hexagonal boron nitride, complex formed by a C substitutional on N and a Be substitutional on B, at the measured lattice, charge 0, spin 1, about C2v symmetry, nucleus: B with 3 N at 1.42 to 1.47 Å, 4.02 Å from the atom with the most spin, mean of 2 alike / r²SCAN on HSE06 geometries (remark: the ground state is unsure) / ¹¹B quadrupolar coupling constant C_Q 3.69 MHz / N↑ − N↓ in the atom's Voronoi cell 0.009 electrons